DFT results

* adsorbate-free Si(001)-(2x1), band of the bend of SiH bonded to Ge and two Si (2 modes per cell) at the reacting site after the step Si2H6(g) → Si2H5* + H* (at the two atoms of one dimer (bare Si and bare Ge)), supercell cross-section 2.4 nm²: rev-vdW-DF2 (remark: not checked against measurements; the product may have lower forms) IR intensity per cell from the dynamic dipole normal to the surface 0.4 km/mol
* hydroxylated α-cristobalite SiO2(101) (single silanols, 4.9 OH/nm²), band of the Si-H stretch of SiH3 bonded to O (the higher in wavenumber of 2 such; 2 modes per cell) at the reacting site before the step O-SiH3* + H2O → O-SiH2(OH)* + H2 (earlier: SiH3(NiPr2) binds at O-H and loses NiPr2 as HNiPr2), supercell cross-section 1.6 nm²: rev-vdW-DF2 (remark: not checked against measurements) IR intensity per cell from the dynamic dipole normal to the surface 35 km/mol
* (0001) surface of β-Si3N4 bearing 6.0 NH2 and 6.0 NH per square nanometer, band of the Si-N stretch of NH bonded to Hf and Si (mixed with the motion of the slab's own bonds; one mode per cell) at the reacting site after the step N-H* + HfCp(NMe2)3 → N-Hf(C5H5)(NMe2)2* + HNMe2, supercell cross-section 1.5 nm²: r2SCAN+rVV10 (remark: not checked against measurements; the product may have lower forms) IR intensity per cell from the dynamic dipole normal to the surface 160 km/mol